Computed values

compound & symmetry & case & functional & result \\
\hline
Ir$_{3}$Fe & Pmm2 & double counting: fixed, kelvin: 600 & PBEsol+DMFT at 600 K with a fixed double counting, paramagnetic & band gap of the paramagnetic state from DMFT 0.0 eV; ratio of the DMFT effective mass to the band mass 2.3; DMFT electronic specific heat coefficient per formula unit 33.1 mJ/(mol K²); largest long-time local moment (z component, paramagnetic DMFT) 1.8 μB; largest equal-time local moment ⟨m_z²⟩^(1/2) from dynamical mean-field theory (DMFT) 2.42 μB \\
VTiSr$_{2}$O$_{6}$ & Fm-3m & double counting: following, kelvin: 600 & PBEsol+DMFT at 600 K, paramagnetic & band gap of the paramagnetic state from DMFT 0.3 eV; largest long-time local moment (z component, paramagnetic DMFT) 0.9 μB; largest equal-time local moment ⟨m_z²⟩^(1/2) from dynamical mean-field theory (DMFT) 1.55 μB \\
Ca2VO4 & Cmce & j: 0.32, double counting: following, kelvin: 600 & PBEsol+DMFT at 600 K with J = 0.32 eV, paramagnetic & band gap of the paramagnetic state from DMFT 0.0 eV; ratio of the DMFT effective mass to the band mass 2.2; DMFT electronic specific heat coefficient per formula unit 30.8 mJ/(mol K²); largest long-time local moment (z component, paramagnetic DMFT) 0.6 μB; largest equal-time local moment ⟨m_z²⟩^(1/2) from dynamical mean-field theory (DMFT) 1.50 μB \\
Heusler SnNbCo$_{2}$ & - & - & PBEsol+DMFT at 600 K with a fixed double counting, paramagnetic & band gap of the paramagnetic state from DMFT 0.0 eV; ratio of the DMFT effective mass to the band mass 1.9; DMFT electronic specific heat coefficient per formula unit 31.3 mJ/(mol K²); largest equal-time local moment ⟨m_z²⟩^(1/2) from dynamical mean-field theory (DMFT) 1.70 μB; largest long-time local moment (z component, paramagnetic DMFT) 0.6 μB \\
Ga$_{4}$V$_{2}$Lu & I4/mmm & double counting: fixed, kelvin: 600 & PBEsol+DMFT at 600 K with a fixed double counting, paramagnetic & band gap of the paramagnetic state from DMFT 0.0 eV; ratio of the DMFT effective mass to the band mass 1.4; DMFT electronic specific heat coefficient per formula unit 12.2 mJ/(mol K²); largest long-time local moment (z component, paramagnetic DMFT) 0.4 μB; largest equal-time local moment ⟨m_z²⟩^(1/2) from dynamical mean-field theory (DMFT) 1.96 μB \\
TiMgSeCl$_{3}$ & P3m1 & double counting: following, kelvin: 600 & PBEsol+DMFT at 600 K, paramagnetic & band gap of the paramagnetic state from DMFT 0.0 eV; ratio of the DMFT effective mass to the band mass 1.8; DMFT electronic specific heat coefficient per formula unit 22.5 mJ/(mol K²); largest long-time local moment (z component, paramagnetic DMFT) 0.7 μB; largest equal-time local moment ⟨m_z²⟩^(1/2) from dynamical mean-field theory (DMFT) 1.55 μB \\
Rh$_{2}$Fe$_{6}$N & P4mm & double counting: fixed, kelvin: 600 & PBEsol+DMFT at 600 K with a fixed double counting, paramagnetic & band gap of the paramagnetic state from DMFT 0.0 eV; largest long-time local moment (z component, paramagnetic DMFT) 2.5 μB; largest equal-time local moment ⟨m_z²⟩^(1/2) from dynamical mean-field theory (DMFT) 2.76 μB \\
FeCo$_{3}$Se$_{8}$ & P2/m & double counting: fixed, kelvin: 600 & PBEsol+DMFT at 600 K with a fixed double counting, paramagnetic & band gap of the paramagnetic state from DMFT 0.0 eV; ratio of the DMFT effective mass to the band mass 2.2; DMFT electronic specific heat coefficient per formula unit 53.8 mJ/(mol K²); largest long-time local moment (z component, paramagnetic DMFT) 0.8 μB; largest equal-time local moment ⟨m_z²⟩^(1/2) from dynamical mean-field theory (DMFT) 1.58 μB \\
Fe2SbO6 & P-421m & double counting: following, kelvin: 600 & PBEsol+DMFT at 600 K, paramagnetic & band gap of the paramagnetic state from DMFT 0.9 eV; largest long-time local moment (z component, paramagnetic DMFT) 4.7 μB; largest equal-time local moment ⟨m_z²⟩^(1/2) from dynamical mean-field theory (DMFT) 4.70 μB \\
Na2MnRuO4 & P2/m & double counting: following, kelvin: 600 & PBEsol+DMFT at 600 K, paramagnetic & band gap of the paramagnetic state from DMFT 0.0 eV; largest long-time local moment (z component, paramagnetic DMFT) 3.9 μB; largest equal-time local moment ⟨m_z²⟩^(1/2) from dynamical mean-field theory (DMFT) 3.98 μB \\
Ni$_{3}$CoH & Pm-3m & double counting: fixed, kelvin: 600 & PBEsol+DMFT at 600 K with a fixed double counting, paramagnetic & band gap of the paramagnetic state from DMFT 0.0 eV; largest long-time local moment (z component, paramagnetic DMFT) 1.6 μB; largest equal-time local moment ⟨m_z²⟩^(1/2) from dynamical mean-field theory (DMFT) 1.86 μB \\
ScVAs & I4/mmm & double counting: fixed, kelvin: 600 & PBEsol+DMFT at 600 K with a fixed double counting, paramagnetic & band gap of the paramagnetic state from DMFT 0.0 eV; ratio of the DMFT effective mass to the band mass 1.2; DMFT electronic specific heat coefficient per formula unit 6.4 mJ/(mol K²); largest long-time local moment (z component, paramagnetic DMFT) 0.3 μB; largest equal-time local moment ⟨m_z²⟩^(1/2) from dynamical mean-field theory (DMFT) 1.88 μB \\